DFT results

| formula | space group | system | theory | remark | result |
|---|---|---|---|---|---|
| Nb3WMo4 | P4/mmm | Bi substituting for W, 1 in 4 | r2SCAN | - | a 3.225 Å; length of lattice vector c 12.84 Å; mean distance between the dopant and its 8 nearest neighbours 2.837 Å; volume change per atom 1.457 % |
| cubic MgGa₅O₈ | F-43m | - | OFR2 | - | E_f -2.0 eV per atom |
| FeTa2O6 | C2/m | neutral Ta vacancy, 36-atom cell | r2SCAN | - | net spin magnetic moment per cell 19 μB; largest single-site spin moment (m_max) 4.097 μB |
| ZrFeNiSi2 | I-4m2 | neutral Ni-on-Zr antisite, 25-atom cell | rev-vdW-DF2 | - | near-Fermi-level density of states (DOS, window half-width ≈ 0.4 eV) 0.641 states/eV per atom |
| cubic K₂TiRuO₆ | Fm-3m | neutral B in an interstitial position, pure-element reservoirs, 40-atom supercell | r2SCAN | doubtful | formation enthalpy -3.4 eV |
| trigonal ZrTiWTe₆ | P312 | - | rev-vdW-DF2 | - | volume per atom 27 Å3/atom |
| Ir3Rh | Pm-3m | (111) surface, 13.2 Å film | HSE06 | - | theoretical band gap E_g 0.0 eV |
| trigonal MgMoF₆ | P-31c | - | PBEsol+U | - | largest single-site spin moment (m_max) 1.644 μB |
| orthorhombic Ni₅In | Cmmm | - | PBEsol | - | longitudinal wave velocity of the polycrystalline aggregate 5.513 km/s; speed of sound (shear waves, polycrystal) 2.790 km/s; Debye characteristic temperature from elastic data 409.5 K |
| TiSnTaSe6 | P3m1 | As substituting for Se (site 6 of 6), 1 in 24 | r2SCAN+D3(BJ) | - | near-Fermi-level density of states (DOS, window half-width ≈ 0.4 eV) 0.306 states/eV per atom |
| LuY2Fe6Co3 | R-3m | - | r2SCAN | - | net magnetic moment μ 1.5 Bohr magnetons per atom |
| BaLa2Co | P-3m1 | - | r2SCAN | - | a 4.140 Å; length of lattice vector c 9.964 Å; density 5.323 g/cc; mean nearest-neighbour (NN) spacing 3.122 Å; shortest interatomic distance 2.782 Å |